DFT results

With LAK on r2SCAN geometries, we obtain for an O atom (bonded to 1 In, 2 Ga and 1 Zn; to 2 In, 1 Ga and 1 Zn without the defect; 3.31 Å from the defect) at interstitial H (charge -1; as a hydroxyl; nearest metals Zn at 2.4 Å, Ga at 2.5 Å, In at 2.7 Å, In at 2.7 Å and In at 2.7 Å) in a-In–Ga–Zn–O with cation ratio In:Ga:Zn = 2:1:3 (remark: such values missed their lab check; a learned potential made the glass; metals trap two of the electrons, and in HSE06 such forms are almost never as stable as charge +1; includes a lasting rearrangement of the glass) a NQCC C_Q for ¹⁷O of 4.08 MHz.